1. amorphous InGaZnO4 (cooled at 3 K/ps), O atom (bonded to 2 In, 1 Ga and 1 Zn; 3.90 Å from the defect) at an O vacancy (charge +2; the missing O was bonded to 2 In and 2 Ga; nearest metals Ga at 2.0 Å, Ga at 2.3 Å, In at 2.5 Å, In at 2.5 Å and Ga at 3.0 Å): r²SCAN (remark: such values missed their lab check; a learned potential made the glass) quadrupole coupling C_Q of ¹⁷O -3.38 MHz, field-gradient asymmetry η 0.57